Calculated properties

Q: What does r2SCAN with semicore states give for an O atom (bonded to 2 In and 1 Zn at 1.91 to 2.13 Å) in low-density amorphous structure of InGaZnO4 at 5.24 grams per cubic centimetre (quenched structure 8, no defects) (remark: such values missed their lab check; a learned potential made the glass)?
A: The quadrupole coupling C_Q of ¹⁷O is 2.58 MHz.